crystal & method & remark & result \\
\hline
In0.3125Ga0.6875As0.375Sb0.625/In0.8125Ga0.1875As0.375Sb0.625 on AlSb(110) & HSE06 + spin-orbit coupling & - & valence band offset ΔEv (positive if lower in In0.8125Ga0.1875As0.375Sb0.625) -0.063 eV; calculated band gap of In0.3125Ga0.6875As0.375Sb0.625 0.115 eV \\
cubic nickel disilicide (110) grown on cubic V3Sb(100) & r2SCAN+rVV10 & - & ideal work of separation 2.93 J/m2; smallest cross-interface atomic separation 2.30 Å; contact potential 1.14 eV \\
SiO2(amorphous)/HfO2(largely crystalline) with a layer of 75% In–25% Ca mixed oxide & r2SCAN with HSE06's opening & a learned potential made the glass & calculated VBM-to-CBM gap of the slab 3.948 eV \\
chromium monoboride on a zinc oxide (0001) substrate & DFT-r2SCAN & - & energy per unit interface area 1.73 J/m2 \\
hafnium on an aluminum nitride (10-10) substrate & r2SCAN with HSE06 band edges & this method failed its lab check & Schottky barrier to the conduction band 2.56 eV; Schottky barrier to the valence band 3.05 eV \\
amorphous Nb0.7Ga0.3O2.2 on top of 4H-SiC & r2SCAN with hybrid band edges & a learned potential made the glass; this method failed a lab check: barrier for electrons & conduction band offset ΔEc (positive if lower in 4H-SiC) 0.128 eV \\
Ge/Si0.15625Ge0.75Sn0.09375 on Ge(001) & HSE06 + spin-orbit coupling & - & conduction band offset ΔEc (positive if lower in Ge) 0.023 eV; valence band offset ΔEv (positive if lower in Si0.15625Ge0.75Sn0.09375) -0.052 eV; calculated band gap of Ge 0.716 eV; calculated band gap of Si0.15625Ge0.75Sn0.09375 0.687 eV \\
cubic lead telluride (110) grown on monoclinic yttrium disilicate (010) & r2SCAN+rVV10 & - & ideal work of separation 0.81 J/m2; smallest cross-interface atomic separation 2.32 Å; dipole-induced potential shift at the interface 1.66 eV \\
BaxPb1−xHfO3 (x = 0.5)/barium stannate, (001) orientation, at the in-plane lattice constant of BaSnO3 & a dielectric-dependent hybrid + spin-orbit coupling & - & valence band offset ΔEv (positive if lower in BaSnO3) 0.892 eV; calculated band gap of Ba0.5Pb0.5HfO3 4.457 eV; calculated band gap of BaSnO3 3.031 eV \\
film of largely disordered V3Y on amorphous alumina & DFT-r2SCAN & a learned potential made the glass & vacuum work function of the separated metal slab 3.027 eV; unrelaxed work of separation 4.962 J/m2 \\
cubic barium zirconate (100) grown on hexagonal cadmium sulfide (10-10) & r2SCAN+rVV10 & - & ideal work of separation 0.75 J/m2; smallest cross-interface atomic separation 2.24 Å; dipole-induced potential shift at the interface -1.17 eV \\
GdSi2 on Si(001), with segregated Zn & r2SCAN with HSE06 band edges & this method failed its lab check; 4f levels left out & Schottky barrier to the conduction band 0.37 eV; Schottky barrier to the valence band 0.75 eV \\
tetragonal cadmium silicon arsenide (110) grown on tetragonal silver indium sulfide (110) & r2SCAN+rVV10 & - & work of separation W_sep 1.35 J/m2; min. cross-interface atomic distance 2.19 Å; dipole-induced energy shift at the interface -0.28 eV \\
HfMo2 on a gallium nitride (0001) substrate & r2SCAN with HSE06 band edges & this method failed its lab check & Schottky barrier to the conduction band 2.19 eV; Schottky barrier to the valence band 0.96 eV \\
F-43m CuBr(110) on F-43m SiGe(110) & DFT-HSE06 & not checked against measurements & valence band offset ΔEv (positive if lower in SiGe) -0.59 eV; conduction band offset ΔEc (positive if lower in SiGe) 0.57 eV \\
tantalum nitride (11-20) [P-6m2] grown on tetragonal molybdenum dioxide (101) & r2SCAN+rVV10 & - & ideal work of separation 4.17 J/m2; smallest cross-interface atomic separation 2.09 Å \\
orthorhombic zirconium monosilicide (010) grown on rhombohedral gallium oxide (10-11) & r2SCAN+rVV10 & - & smallest cross-interface atomic separation 1.71 Å; dipole-induced potential shift at the interface -0.30 eV \\
hexagonal Zr5Ge3(10-10) grown on cubic magnesium aluminate (110) & r2SCAN+rVV10 & - & smallest cross-interface atomic separation 2.17 Å; dipole-induced potential shift at the interface -0.08 eV \\
aluminum(111)/magnesium oxide (110) & r2SCAN+rVV10 with HSE06 band edges & - & Schottky barrier to the conduction band 2.19 eV \\
tungsten(111) [Pm-3n] grown on tetragonal NbRu(110) & r2SCAN+rVV10 & - & ideal work of separation 5.52 J/m2; smallest cross-interface atomic separation 2.44 Å; contact potential -0.05 eV \\
monoclinic bismuth dioxide (11-1) grown on tetragonal tin dioxide (110) & r2SCAN+rVV10 & - & ideal work of separation 0.71 J/m2; smallest cross-interface atomic separation 2.08 Å; dipole-induced potential shift at the interface -1.60 eV \\
SiO2(amorphous)/HfO2(largely crystalline) with a layer of 75% Nb–25% Ga mixed oxide & DFT-r2SCAN & a learned potential made the glass & Vth shift -0.053 V; increase in stack thickness 3.068 Å; energy relative to the crystalline oxide, normalised per cation 0.095 eV \\
hexagonal SrAs(10-10) with a tetragonal lanthanum copper oxyselenide (102) overlayer & r2SCAN+rVV10 with HSE06 band edges & - & valence band offset ΔEv (positive if lower in SrAs) -0.62 eV; conduction band offset ΔEc (positive if lower in SrAs) 1.44 eV \\
amorphous Ta0.9Sm0.1O2.4 on top of gallium nitride & dielectric-dependent PBE0 & a learned potential made the glass; 4f levels left out & calculated gate dielectric bandgap 5.672 eV \\